First-principles data

compound, symmetry, case, theory, E_vac − E_VBM [eV]
M-yttrium tantalate, -, "(110) face, 4.7 Å thick film", DFT-LDA, 6.67
CdHg₂Zn₂Se₅, I4̄m2, "(100) face, 8.3 Å thick film", r²SCAN, 5.64
SrPb2F6, Immm, "(100) surface, 8.3 Å film", r²SCAN, 6.53
bismuth vanadate, C2, "(100) face, 9.5 Å thick film", GGA-PBEsol, 7.36
Rb₂PdCl₃I, Amm2, "(110) face, 4.1 Å thick film", HSE, 6.45
Sb₂S₂Te, R3̄m, "2D form, 2 layers thick", HSE06+D3, 6.16
potassium metathioborate, R3̄c, "(112̄0) face, 7.8 Å thick film", BEEF-vdW, 4.32
CsCaSbCl₆, P312, "(112̄0) face, 3.5 Å thick film", HSE12, 7.35
Na₂ThAg₂Se₄, C2/m, "(001) face, 13.9 Å thick film", r²SCAN, 4.04
InGa4P5, R3m, "(11-20) surface, 7.8 Å film", HISS, 6.08
molybdenum dichloride dioxide, -, "nitrogen at the oxygen position (site 2 of 2) in a sheet, 1-in-8 replacement", r²SCAN, 8.06
hexagonal lanthanum bromide, -, "(0001) face, 15.6 Å thick film", HSE, 7.28
CaPdSeO₆, P312, "(112̄0) face, 5.0 Å thick film", GGA-PBEsol, 6.60
Pt2S3Se, -, sheet, SCAN+rVV10, 6.40
SnTeS₄, Pmn2₁, "2D form, number of layers: 1", TASK, 6.14
ordered Mg₀.₈Zn₀.₂Se, R3m, "(112̄0) face, 4.1 Å thick film", HLE17, 7.29